Calculated properties

Crystal & System & Method & Remark & Result \\
\hline
Si$_{0.5}$Ge$_{0.5}$(100) with each Si–Ge dimer capped by OH at Si and H at Ge, alternating sides along the row & etch step (*Ge)(*GeH)(*Si)Si(OH) + HCl(g) → (*GeH)(*Si)SiCl(OH) + *GeH (HCl breaking the Si-Ge back bond), initial coordination shell of Si: O at 1.66 Å, Si at 2.36 Å, two Ge at 2.39 and 2.47 Å, rupture of the 2.39 Å bond, supercell area 1.22 nm² & HSE06-D3(BJ)//r²SCAN+rVV10 & not checked against measurements; one random arrangement of the alloy & adsorption energy ΔE$_{ads}$ of the unreacted species (more negative = more strongly bound) -0.51 eV; product energy minus the sum of the isolated reactant energies -0.32 eV \\
α-cristobalite SiO$_2$(101) surface with 4.9 single silanol groups per nm² & Si atom (in C4H12NO3Si; bonded to 2 H and N, and to O of the surface) of the adsorbed product of the step O-SiH2(NEt2)* + O3 → O-SiH2(NEtCHMe-OOOH)* (earlier: SiH2(NEt2)2 binds at O-H and loses NEt2 as HNEt2), coverage 0.61 × 10¹⁴ cm⁻² & r²SCAN+rVV10 & the product may have lower forms & Si–H bond length 1.48 Å; Si–N bond length 1.73 Å; d(Si–O_surf) 1.63 Å; height along the surface normal, measured from the adsorbate-free slab's topmost heavy atom 1.5 Å \\
interstitial H defect in the near-interface region of an amorphous Al$_2$O$_3$/monolayer MoS$_2$ stack & 0.4 Å into the monolayer MoS2 from interface 2, bonded to 1 S at charge +1, bonded to 1 S at charge -1 & TASK & one site in one model; the same calculation in HSE06 missed its lab check & U_eff (q = 0) 0.13 eV \\
the reaction MoF5* → MoF4* + F* on Si-terminated Mo3Si(110) precovered with 7.4 Cl per nm² & 1.35 nm² cell & harmonic transition-state theory on r²SCAN+rVV10//rev-vdW-DF2 & the same calculation in rev-vdW-DF2 missed its lab check on clean surfaces' barriers; the saddle has no imaginary mode on a rigid slab; the layer rearranges into a higher form than its reference, and a lower one may exist; any barrier to entering the layer is left out; may be too fast, as any rise to the separated fragments isn't counted & log10 of the probability of reaction per impinging gas molecule at 300 °C, provided the layer does not block it -0.1 \\
hydroxyl-covered anatase TiO$_2$(001) with a terminal OH density of 4.7 × 10¹⁴ cm⁻² & surface Ti atom (bonded to 6 O; 1.5 Å below the adsorbate-free surface's top heavy atom) beside intact adsorbed SiCl4, coverage 0.78 × 10¹⁴ cm⁻² & r²SCAN ΔSCF on r²SCAN+rVV10 geometries & its lab check passed, but had no case like this; the real surface's full reconstruction is left out; less sure, as electrons probably drifted into a level that the hole pulls down; less sure for a transition metal in a compound & E$_B$(Ti 2p3/2) − E$_B$(substrate Ti 2p3/2) -0.15 eV; final-state component of the Ti 2p3/2 CLS (referenced to the substrate line) 0.25 eV \\
an O vacancy near the interface of amorphous SiO2 on β-Ga2O3(-201) & 3.0 Å into the amorphous SiO2 from interface 1, at a site bonded to 2 Si & TASK & one site in one model; a metastable level in HSE06; not converged with the cell's size; the same calculation in HSE06 missed its lab check & defect transition energy (+2/+1) measured upward from the top of the β-Ga$_2$O$_3$ valence band 3.73 eV \\
a-InGaZnO$_4$ & O atom (bonded to 3 In and 1 Zn; to 4 In without the defect; 3.22 Å from the defect) at an O vacancy (charge +2; the missing O was bonded to 1 In and 2 Zn; nearest metals Zn at 2.0 Å, In at 2.2 Å, Zn at 2.4 Å, Ga at 2.7 Å and Ga at 2.7 Å) & r2SCAN meta-GGA & not checked against measurements; a learned potential made the glass; without the cell's charged background, about 0.2 eV higher per unit of positive charge; with the core hole its sign may differ & ΔE$_B$(O 1s, initial state) with respect to the pristine-film O average 0.25 eV; O 1s binding energy shift without final-state effects, relative to the same atom in the absence of the defect 0.25 eV \\
bare Al(111) & C atom (bonded to 3 H and C; one of 2 alike) of intact adsorbed acetylacetone (enol), coverage 0.91 per nm² & r²SCAN ΔSCF on r²SCAN+rVV10 geometries & not checked against measurements; the hole is probably overscreened in this small cell & core-level C 1s binding-energy shift (relative to C bonded to 3 H and C in gaseous Hacac, a mean over 2 such atoms, after adding the adsorbate-free surface's work function) -1.71 eV; final-state (screening) part of the C 1s shift (relative to C bonded to 3 H and C in gaseous Hacac, a mean over 2 such atoms, after adding the adsorbate-free surface's work function) -1.80 eV \\
bare (110)-oriented tantalum surface & surface Ta atom (bonded to 10 Ta, and to 2 F of the adsorbate; 0.1 Å above the adsorbate-free surface's top heavy atom; one of 3 alike) beside reacted SF6 (split into FS (on Ta) and 5 × F (on Ta)), coverage 0.81 × 10¹⁴ cm⁻² & PBEsol ΔSCF on r²SCAN+rVV10 geometries & its lab check passed, but had no case like this; other products may be lower & Ta 4f7/2 core-level binding energy relative to E$_F$ (calibrated against one experimental peak) 22.34 eV; E$_B$(Ta 4f7/2) − E$_B$(substrate Ta 4f7/2) 0.78 eV \\
a-Ga$_2$O$_3$ & Ga atom (bonded to 5 O; 2.66 Å from the defect) at interstitial H (charge -1; as a hydroxyl; nearest metals Ga at 2.3 Å, Ga at 2.5 Å, Ga at 2.7 Å, Ga at 2.8 Å and Ga at 3.0 Å) & HSE06 on r²SCAN geometries & such values missed their lab check; a learned potential made the glass; metals trap two of the electrons; includes a lasting rearrangement of the glass; the sign means little, as η is near 1 & C_Q(⁷¹Ga) 9.8 MHz \\
free-standing (111) slab of polar orthorhombic (Pca21) ZrO$_2$ with 6 cation layers & c-polarized, +P face with 1 extra OH⁻ and −P face with 1 extra H⁺, doped 2 Al for Zr with 1 O vacancy per 46 Å² cell, dopants at the −P surface & one-shot HSE06 on r²SCAN+rVV10 orbitals and geometries & the same calculation in r2SCAN+rVV10 missed its lab check; includes a lasting rearrangement of the host & solute segregation energy E$_{segr}$ from the film's mid-thickness (negative for favourable segregation) -0.651 eV per Al \\
amorphous Ga-Zn oxide (Ga:Zn = 5:1) & O atom (bonded to 3 Ga; 2.93 Å from the defect) at an O vacancy (charge +2; the missing O was bonded to 3 Ga; nearest metals Ga at 1.9 Å, Ga at 2.2 Å, Ga at 2.3 Å, Ga at 3.0 Å and Ga at 3.5 Å) & HSE06 on r²SCAN geometries & such values missed their lab check; a learned potential made the glass & ¹⁷O C_Q 5.27 MHz \\